DFT results

crystal, case, method, remark, result
amorphous indium zinc oxide with an atomic In:Zn ratio of 1:3, "In atom (bonded to 5 O; 3.77 Å from the defect) at interstitial H (charge -1; as H on metal; nearest metals Zn at 1.6 Å, Zn at 1.7 Å, Zn at 2.6 Å, Zn at 2.6 Å and Zn at 2.8 Å)", LAK on r2SCAN geometries, "such values missed their lab check, which had only other elements; a learned potential made the glass; usually not the lowest form at this charge; includes a lasting rearrangement of the glass", QCC C_Q for In-115 -235 MHz
amorphous In-Ga-Zn oxide (In:Ga:Zn = 5:1:6), "In atom (bonded to 6 O at 2.09 to 2.44 Å), defect-free, quenched sample 2", r2SCAN with semicore states, "such values missed their lab check, which had only other elements; a learned potential made the glass; the sign means little, as η is near 1", QCC C_Q for In-115 242 MHz
amorphous InGaZnO4 of low density (4.75 g/cm³), "In atom (neighbours O at 2.08, 2.09, 2.12 and 2.50 Å; H at 1.92 Å; nearest metal Ga at 3.21 Å; 1.92 Å from the defect) at an O vacancy holding one H (charge +1; as H on metal; the missing O was bonded to 3 In; nearest metals In at 2.2 Å, In at 2.2 Å, In at 3.0 Å, Zn at 3.2 Å and In at 3.7 Å)", DFT (r2SCAN), "such values missed their lab check, which had only other elements; a learned potential made the glass", QCC C_Q for In-115 -187 MHz; asymmetry η_Q of the quadrupole coupling tensor 0.77
amorphous InGaZnO_x (In/Ga/Zn molar ratio 2/1/1), "In atom (bonded to 5 O; 3.21 Å from the defect) at interstitial H (charge -1; as H on metal; nearest metals Zn at 1.5 Å, Ga at 2.1 Å, In at 2.6 Å, In at 3.2 Å and Ga at 3.5 Å)", DFT (r2SCAN), "such values missed their lab check, which had only other elements; a learned potential made the glass; usually not the lowest form at this charge", QCC C_Q for In-115 -252 MHz; asymmetry η_Q of the quadrupole coupling tensor 0.58
amorphous In-Ga-Zn oxide (In:Ga:Zn = 10:1:1), "In atom (bonded to 6 O; 3.91 Å from the defect) at an O vacancy holding one H (charge -1; as H on metal; the missing O was bonded to 4 In; nearest metals In at 1.7 Å, In at 1.9 Å, In at 2.2 Å, In at 3.1 Å and In at 3.7 Å)", DFT (r2SCAN), "such values missed their lab check, which had only other elements; a learned potential made the glass; it may ionize in a larger cell; metals trap two of the electrons, and in HSE06 such forms are almost never as stable as charge +1", QCC C_Q for In-115 173 MHz; asymmetry η_Q of the quadrupole coupling tensor 0.70
amorphous In2O3 (a-In2O3), "In atom (bonded to 6 O; 3.40 Å from the defect) at interstitial H (charge -1; as H on metal; nearest metals In at 1.8 Å, In at 2.0 Å, In at 2.2 Å, In at 3.0 Å and In at 3.4 Å)", HSE06 on r2SCAN geometries, "such values missed their lab check, which had only other elements; a learned potential made the glass; usually not the lowest form at this charge; includes a lasting rearrangement of the glass", QCC C_Q for In-115 -163 MHz
amorphous In-Ga-Zn oxide (In:Ga:Zn = 2:1:3), "In atom (bonded to 5 O; 2.89 Å from the defect) at interstitial H (charge +1; as a hydroxyl; nearest metals Zn at 2.3 Å, Zn at 2.4 Å, Ga at 2.5 Å, In at 2.9 Å and In at 2.9 Å)", HSE06 on r2SCAN geometries, "such values missed their lab check, which had only other elements; a learned potential made the glass", QCC C_Q for In-115 183 MHz
amorphous In-Zn oxide (In:Zn = 1:1), "In atom (bonded to 5 O; to 6 O without the defect; 2.46 Å from the defect) at an O vacancy (charge +2; the missing O was bonded to 4 In; nearest metals In at 2.3 Å, In at 2.3 Å, In at 2.3 Å, In at 2.5 Å and In at 3.3 Å)", LAK on r2SCAN geometries, "such values missed their lab check, which had only other elements; a learned potential made the glass; the structure isn't a minimum in HSE06; includes a lasting rearrangement of the glass", QCC C_Q for In-115 -213 MHz